Calculated properties

According to PBEsol, Sn₆C₅ in C2/m, monoclinic has an average DOS within approximately ±0.4 eV of the Fermi level of 0.294 states/eV per atom. According to PBE, TiMoN2 in P-3m1 (P-3m1 order with 62% unlike pairs) has an average DOS within approximately ±0.4 eV of the Fermi level of 0.404 states/eV per atom and an energy relative to the Cc ordering of -1.126 meV atom⁻¹.